Calculated properties

r2SCAN-D4 on a saddle from the learned potential OrbMol-v2 gives the gas-phase reaction RhH(CO)₄ + HBr → RhBr(CO)₄ + H₂ (remark: not checked against measurements; DFT didn't confirm this saddle) a singlet TS electronic energy with respect to the isolated reactants of 126.8 kJ mol⁻¹.

PW6B95-D3(BJ)//ωB97X-D3(BJ) gives the gas-phase insertion BBr3 + SiF2 → BBr2SiBrF2 a reaction enthalpy ΔHr (298 K) of -146.2 kJ mol⁻¹.

HSE06 ΔSCF on r2SCAN+rVV10 geometries gives a C atom (in C9H24N3Zr; bonded to 3 H and N; one of 3 alike) of the adsorbed product of the step O-H* + Zr(NEtMe)4 → O-Zr(NEtMe)3* + HNEtMe on hydroxylated α-Al₂O₃(0001) termination with 15.3 μ-OH/nm² (adsorbed at an areal density of 0.73/nm²) (remark: not checked against measurements; the product may have lower forms) a C 1s BE shift relative to the average over 4 C atoms with 3 H and one N neighbor in free Zr(NEtMe)4 molecules of -1.44 eV.

PBE0-D3(BJ)//ωB97X-D3(BJ) gives the product complex of the gas-phase silylation Sc(Me-amd)3 + SiH4 → Sc(Me-amd)2(SiH3) + HMe-amd (singlet; HMe-amd: N,N'-dimethylacetamidine, Me-amd: N,N'-dimethylacetamidinate) (remark: not checked against measurements) a ΔH(298 K) relative to separated reactants of 50.8 kJ mol⁻¹.

LAK predicts that LuCu2 [Imma] (remark: not checked against measurements) has an AFS (sum of spin-up and spin-down) of 27.1 Å⁻², a Fermi velocity averaged over the Fermi surface of 6.04 ×10⁵ m/s and a Fermi-level DOS per atom of 0.525 states/(eV atom).

RPBE//r2SCAN+rVV10 predicts that the removal of one surface atom as SiF4(g) on restructured a-Si₃N₄ bearing F and NH, with 3.4 N nm⁻² each replaced by 3 F (lateral cell area of 1.16 nm²) (remark: not checked against measurements; a rebuilt layer, which a real surface needn't reach; an upper bound; one patch of a glass that a learned potential made) has a ΔE_removal at the most favorable site found, with any ligands drawn from the surface of 1.48 eV.

transition-state theory on RPBE with PBEsol's prefactor gives a single Bi adatom at an A step (with a square microfacet) of Pt(111) (remark: the same calculation in r2SCAN+rVV10 missed its lab check on barriers) a terrace hopping rate per path at 25 °C of 4.2e+08 s⁻¹, a terrace hopping rate per path at 100 °C of 2.2e+09 s⁻¹, a terrace hopping rate per path at 250 °C of 1.5e+10 s⁻¹ and a terrace hopping rate per path at 400 °C of 4.2e+10 s⁻¹.

r2SCAN+rVV10 gives Ca-substituted wurtzite ZnO (8.33% cation-site substitution) ((0001) layer under equibiaxial strain of +1%, one Zn₄₄Ca₄O₄₈ special quasi-random cell, domain-wall-free polarity inversion through the h-BN-like layered structure) an anion switching displacement relative to the cations (mean) of 1.133 angstrom and an effective charge of an anion over its travel of -2.03 e.

rev-vdW-DF2 gives the reaction Mo((CH3)3CN)2(N(CH3)2)2* → Mo(CH3C(CH2)(CH3)N)((CH3)3CN)(N(CH3)2)2* + H* on Mo(321) precovered with 7.8 H per nm² (simulation cell of 1.67 nm² in the surface plane) (remark: this method missed its lab check on clean surfaces' barriers) a reaction barrier measured from the adsorbed reactant of 0.57 eV, an ETS − E(gas-phase reactant) of -3.55 eV and a transition-state destabilization relative to the clean surface, both energies referenced to the gas (positive = less stable) of 0.53 eV.

r2SCAN meta-GGA predicts that P at the O position in rutile stannic oxide [P4₂/mnm] (spin magnetic moments of 0 and 1 μB in charge states +7 and +6, respectively, metastable in charge state +6) (remark: it has rearranged away from the named sites; one charge is never the lowest (negative U); an unsure charge correction; from an extrapolated curve; such values missed their lab check) has a lattice relaxation energy in charge state +6, starting from the relaxed structure of charge state +7 of 0.58 eV and a S (q = +6, from the q = +7 geometry) of 21.

RPBE//r2SCAN+rVV10 gives hydroxylated m-ZrO₂(1̄11) (4.5 bridging OH/nm²) after adsorption of 3.0 HCl/nm² (lateral cell area of 1.33 nm²) (remark: a rebuilt layer, which a real surface needn't reach) a ΔE_vac vs. the unmodified surface (referenced to the potential deep in the slab) of 1.04 eV.

HSE06 ΔSCF on r2SCAN geometries gives an O atom (neighbours In at 2.09 Å (which has 6 O), In at 2.09 Å (6 O), In at 2.11 Å (5 O); 3.87 Å from the defect) at an O vacancy holding one H (charge -1; as H on metal; the missing O was bonded to 3 In; nearest metals In at 1.7 Å, In at 1.9 Å, In at 2.2 Å, In at 3.3 Å and In at 3.7 Å) in amorphous form of In₂O₃ (remark: not checked against measurements; a learned potential made the glass; the structure isn't a minimum in HSE06; it may ionize in a larger cell; metals trap two of the electrons, and in HSE06 such forms are almost never as stable as charge +1; without the cell's charged background, about 0.2 eV higher per unit of positive charge) an O 1s core-level shift (CLS) from the mean O binding energy in the pristine film of -0.54 eV.